Computed values

ωB97X-D3(BJ) gives the homogeneous gas-phase protolytic reaction between TaI₅ and CH₃OH producing Ta(CH₃O)I₄ and HI a Ta-O bond length in the first product (bond formed by the reaction) of 1.84 Å, a MBO(Ta–O) for the new bond in the first product of 1.28, a net atomic charge of Ta in the first product by Hirshfeld partitioning of 0.44 e, a length of the newly formed H–I bond in the second product of 1.61 Å and a H–I Mayer bond order in the second product (new bond) of 0.99.

ωB97X-D3(BJ) predicts that gaseous Ta(OMe) (name: methoxotantalum) has an interatomic distance d(Ta-O) of 1.813 Å.

B3LYP-D4/C-PCM predicts that the third intermediate in the aqueous cleavage of the Ta-O bond of TaO(OH)2-OTaO(OH)2 (a cluster model of Ta2O5) by two HF (3 further explicit waters, etchant at 1 mol/L, its parts already together, a path on which the metal first binds the new group; at this point: with the bond whole and a new group other than water on the metal) has a Ta–O_LG distance (LG: leaving group) of 1.919 Å.

B3LYP-D4/C-PCM predicts that the transition state in the aqueous cleavage of the Ta-O bond of TaO(OH)2-OTaO(OH)2 (a cluster model of Ta2O5) by water (3 further explicit waters, in pure water, hydrolysis; at this point: Ta-O breaks) has a Ta–O_LG distance (LG: leaving group) of 3.244 Å and an imaginary frequency magnitude of 63 cm^-1.

B3LYP-D4/C-PCM predicts that the TS2 structure on the Ta–O cleavage pathway of TaO(OH)₂-OTaO(OH)₂ (a molecular model of Ta₂O₅) reacting with NH₃ in water (3 further explicit waters, etchant at 1 mol/L, a path on which the metal first binds the new group; at this point: Ta-O breaks) has a Ta–O_LG distance (LG: leaving group) of 3.299 Å and an imaginary frequency magnitude of 59 cm^-1.

ωB97X-D3(BJ) predicts that gaseous Ta(OH)⁻ (quartet, anion of: hydroxotantalum) has an interatomic distance d(Ta-O) of 1.950 Å.

B3LYP-D4/C-PCM gives the second transition state in the aqueous cleavage of the Ta-O bond of TaO(OH)2-OTaO(OH)2 (a cluster model of Ta2O5) by F⁻ (3 further explicit waters, etchant at 1 mol/L, a path on which the metal first binds the new group; at this point: Ta-O breaks) a Ta–O_LG distance (LG: leaving group) of 3.350 Å and an imaginary frequency magnitude of 37 cm^-1.